Simulation summary

| crystal | case | functional | remark | result |
|---|---|---|---|---|
| first intermediate in the aqueous oxidation of the Si-Ge bond of SiH2(OH)-GeH3 (a cluster model of SiGe) by H2O2 with F⁻ | 3 further explicit waters, etchant at 1 mol/L, its parts already together, multistep oxidation; at this point: adduct | ωB97M-V/SMD//B3LYP-D4 | - | Si–Ge(leaving group) Wiberg bond index 0.90; intrinsic atomic orbital partial charge on the central silicon atom 0.92 e; IAO charge q(Ge) of the leaving atom 0.14 e |
| gas-phase abstraction from W(CH3)6 by atomic oxygen to form W(CH2)(CH3)5 and OH | - | r2SCAN-D4//ωB97X-D3(BJ) (ωB97X-V for some structures) | the same calculation in ωB97M-V missed its lab check on activation energies | Δ‡H at 298 K (triplet PES, referenced to separated reactants) -43.1 kJ mol⁻¹ |